- HfAl₂Si (I-4m2, #119): TPSS density of electronic states g(E) within roughly 0.2 eV on either side of the Fermi level 0.245 states/eV per atom, mean Fermi velocity ⟨v_F⟩ 5.183 10⁵ m/s
- Ta₃VO₁₀ (P1, #1): r2SCAN reciprocal of the direction-averaged inverse hole effective mass 4.023 mₑ, frequency of the highest optical mode at Γ in the computed cell 961.3 cm-1, ΔE_mix vs. C2/c Ta₂O₅ and C2/c V₂O₅ 18.25 meV atom⁻¹
- MgCdZn3S5 (R3m): SG4 formation enthalpy -0.80 eV per atom
- Cd₄Hg₂Se₄TeS (Cm, #8): PET-OMAD-S (machine-learned potential) volume 28.7 Å³/atom
- Sr2FeO2F2 (I4/mmm), -1.2% uniaxial strain along [110]: HSE06 maximum local spin moment 3.564 Bohr magnetons, strain energy per atom 1.380 meV atom⁻¹, uniaxial stress (tension positive) -2.470 GPa
- CdMg2S2Se (R3m): r2SCAN calculated E_g 2.16 eV
- zinc-blende Si₀.₅Ge₀.₅: PBEsol volume 21.2 Å³/atom
- LaRhSn3 (I4mm): PBEsol (remark: without LO-TO splitting) highest Γ-point phonon frequency 236 cm-1
- BaSn₂Ge₂ (I4/mmm, #139): mBEEF formation enthalpy -0.29 eV per atom
- magnesium tetraphosphide (P2₁/c, #14), external pressure of 10 GPa: optB88-vdW calculated E_g 0.24 eV
- Hg3ZnSe4 (R3m), +1% biaxial strain in the (11-20) plane: PBEsol strain energy per atom 1.347 meV atom⁻¹, half-trace of the in-plane stress tensor (compression negative) 0.807 GPa
- Ca₆HfS₈ (Fm-3m, #225): MVS calculated min. direct gap 2.976 eV
- Sr2CdPbS4 (P2/m): GLLB-SC (remark: doubtful) reciprocal of the direction-averaged inverse hole effective mass 0.668 mₑ
- SrPtTeO₆ (P312, #149), -1.5% (0001) biaxial strain: r2SCAN out-of-plane strain normal to (0001) 1.662 %
- SrAu₄ZnIn (I-4m2, #119): HSE06 lowest Γ-point phonon frequency excluding acoustic modes (imaginary reported as negative) 13.86 cm-1
- PtPdSe₄ (C2/m, #12), -0.75% (100) biaxial strain: mTASK density of electronic states g(E) within roughly 0.2 eV on either side of the Fermi level 0.252 states/eV per atom